DFT results

tetragonal Cu4MoPt5 (P4/mmm) (under biaxial strain of +2% in the (001) plane) was studied in DFT (LDA), where its density of states within about 0.2 eV of the Fermi level equals 0.789 states/eV per atom.
CaTiH4 (R-3m) (on the lattice of SrTiH4) was studied in DFT (PBEsol), where its density of states within about 0.2 eV of the Fermi level equals 0.346 states/eV per atom, its shear modulus (Hill average) equals 41.36 GPa, its Young's modulus (Hill average) equals 97.64 GPa, its elastic constant C11 equals 101.5 GPa, its elastic constant C12 equals 32.03 GPa and its elastic constant C13 equals 17.14 GPa.
monoclinic In5Te6 (C2/m) (under biaxial strain of -4.5% in the (010) plane) was studied in hybrid DFT (HSE06), where its theoretical band gap equals 0.00 eV.
monoclinic S3Se3Sn4Zn2 (C2/m) (P = 4.5 GPa) was studied in SOGGA, where its density of states within about 0.4 eV of the Fermi level equals 0.186 states/eV per atom.
Within vdW-DF2, Sn4Se5S3 (Pm) is found to have a bulk modulus of 25 GPa.
triclinic C2Cl6CuO6S2 (P-1) was studied in DFT (LDA), where its density of states within about 0.4 eV of the Fermi level equals 0.261 states/eV per atom.
Within DFT (r2SCAN), SrNiRuGe2 (I-4m2) (-1.6% biaxial strain in the (100) plane) is found to have a volume of 18.2 Å³/atom.
Within HISS, hexagonal CuGeTm (P6_3mc) is found to have a density of states within about 0.2 eV of the Fermi level of 0.128 states/eV per atom, a spin polarisation near the Fermi level of 16.53 % and a largest spin moment on one atom of 2.006 μB.
MgAg2SnSe4 (I-42m) was studied in DFT (r2SCAN), where its volume equals 27.4 Å³/atom.
rhombohedral Ge4Se2SnTe3 (R3m) was studied in DFT (r2SCAN), where its hole mass (harmonic mean over directions) equals 0.441 m_e.
tetragonal Co3Nb4PtSi8 (I-42m) was studied in DFT (r2SCAN), where its density of states within about 0.4 eV of the Fermi level equals 0.487 states/eV per atom.
Within SevenNet-0 (machine-learned potential), monoclinic Al2C3Ti2 (C2/m) (+4.5% [001]/[010] shear strain) is found to have an energy relative to the unstrained cell of 6.618 meV/atom and a shear stress of 4.020 GPa.
Within DFT (PBEsol), rhombohedral Al5In2P7 (R3m) is found to have a volume of 21.8 Å³/atom.
Within DFT (r2SCAN), rhombohedral Br6In2RbY (R3) is found to have a theoretical band gap of 3.59 eV.
Within SevenNet-l3i5 (machine-learned potential), rhombohedral Co2In3MnS8 (R-3m) is found to have an elastic constant C44 of 18.13 GPa, a Poisson's ratio (Hill average) of 0.354, a longitudinal speed of sound in a polycrystal of 4.578 km/s, a transverse speed of sound in a polycrystal of 2.174 km/s and an elastic Debye temperature of 266.4 K.
Within SCAN+rVV10, MgV2S4 (Fd-3m) (spins up-up-down-down) is found to have a net magnetic moment of 0.00 μB/atom.